First-principles data

r2SCAN+rVV10 run on AuTaO4 (P21/c) finished: cell volume per atom = 11.6 A^3/atom
r²SCAN run on orthorhombic AlTiTaN4 (Pmc2_1) finished: cell volume per atom = 9.7 A^3/atom
r2SCAN+rVV10 run on hexagonal Mo2Te3 (P6_3/mcm) finished: cell volume per atom = 25.0 A^3/atom
r²SCAN run on tetragonal InF (P4/nmm) finished: cell volume per atom = 19.9 A^3/atom
r²SCAN run on MgTa2O4 (Pnnm) finished: cell volume per atom = 11.1 A^3/atom
r2SCAN+rVV10 run on tetragonal Mn2HTeBr (I4mm) finished: cell volume per atom = 21.5 A^3/atom
r2SCAN+U run on Sm2CuO4 (Cmce) finished: cell volume per atom = 13.2 A^3/atom
r²SCAN run on MnAu2Sn3 (R3m) finished: cell volume per atom = 23.4 A^3/atom
r²SCAN run on triclinic SrIrO4 (P-1) finished: cell volume per atom = 14.1 A^3/atom
r2SCAN+rVV10 run on monoclinic Sc2Sn2O5 (P2/c) finished: cell volume per atom = 15.7 A^3/atom
r²SCAN run on hexagonal ZrOs3B2 (P6/mmm) finished: cell volume per atom = 12.9 A^3/atom
r2SCAN+rVV10 run on tetragonal Cu3ZnTe4 (I-42m) finished: cell volume per atom = 25.3 A^3/atom